First-principles data

InNi2O4 (Fd-3m) by r²SCAN => volume per atom 11 Å³/atom
LiThAgAs2 (P3m1) by DD-r2SCANH with spin-orbit coupling => calculated band gap Eg 1.3 eV
O4RhTa (I41md) by r²SCAN => bulk modulus B 250 GPa
IrRh3RuV (Amm2) by r2SCAN, for the best-conducting or the mean polarisation => lowest plasmon energy for the electric field along the most conductive direction or averaged over directions 9.73 eV
Mo7NiSc2 (P4/mmm) by r²SCAN => density ρ 8.47 g/cm^3, atomisation energy per atom 5.29 eV per atom, DOS(EF) 0.44 per eV per atom
BiCs4FeO6 (Pmmn) by r2SCAN+U => formation enthalpy -1.5 eV per atom
O6PbRh2Ti (C2/m) by r²SCAN => calculated band gap Eg 1.5 eV
HfMg2N2 (R-3m) by r2SCAN+rVV10 => bulk modulus B 128 GPa
O21Sc4Si6Y2 (C2/m) by r2SCAN, quasi-harmonic to first order => αV/3 at 300 K (r2SCAN) 2.4 ×10⁻⁶ K⁻¹, average linear thermal expansion coefficient from 300 to 1000 K calculated with r2SCAN 3.7 ×10⁻⁶ K⁻¹, average Grüneisen parameter at 300 K (r2SCAN) 0.49, (∂P/∂T)_V at 300 K (r2SCAN) 1.13 MPa/K, linear thermal expansion coefficient along the a axis at 300 K (r2SCAN) 3.1 ×10⁻⁶ K⁻¹, r2SCAN b-axis CTE at 300 K 3.6 ×10⁻⁶ K⁻¹
Cd2InN4Ta (I-4) by HSE => formation enthalpy -0.2 eV per atom
Zr3O4 (Amm2) by GGA-PBEsol => density ρ 6.93 g/cm^3, energy relative to competing phases 81 meV atom⁻¹
ordered Zr0.75Ti0.25O2 (P21) by r2SCAN+rVV10 => shear modulus 85.1 GPa, modulus of elasticity in tension 220 GPa
Co3RuBe16Al3Si (R3m) by r²SCAN => density ρ 4.19 g/cm^3, energy relative to competing phases 1 meV atom⁻¹, atomisation energy per atom 4.37 eV per atom
AgAl2As5Ge2 (C2) by r²SCAN => density ρ 4.85 g/cm^3, energy relative to competing phases 57 meV atom⁻¹, atomisation energy per atom 3.44 eV per atom
B2GaLuO6 (R-3) by r2SCANh (remark: without LO-TO splitting) => highest optical phonon frequency at Γ 1263 cm⁻¹
CaAl3 (R-3m) by r²SCAN => energy width of the hyperbolic regime 0.00 eV, CIELAB chroma 1, lightness in CIE L*a*b* colour space 85, redness (a*) 1, b* color value (+ yellow, − blue) 1, minimum plasma frequency over polarization directions 4.25 eV